{"compound": "bimolecular oxidative-addition reaction between RhCl(PF3)(g) and CH3OH(g) producing RhH(CH3O)Cl(PF3)(g)", "method": "ωB97X-D3(BJ)", "Hirshfeld partial charge on the Rh atom of the first reactant [e]": 0.35, "separation between the O and H atoms of the second reactant's reacting bond [Å]": 0.96, "Mayer bond order of the reacting O-H bond in the second reactant": 0.98, "Hirshfeld (stockholder) charge of oxygen in the second reactant [e]": -0.26}